First-principles data

DFT-r2SCAN gives ScPdZnIn in F-43m an electrons per atom (filled shells, Sc 3d) of 2.0, a band centre from the Fermi level (filled shells, Sc 3d) of -1.99 eV, an electrons per atom (filled shells, Pd 4d) of 9.4, a band centre from the Fermi level (filled shells, Pd 4d) of -3.28 eV, an electrons per atom (filled shells, Zn 3d) of 9.9 and a band centre from the Fermi level (filled shells, Zn 3d) of -7.74 eV.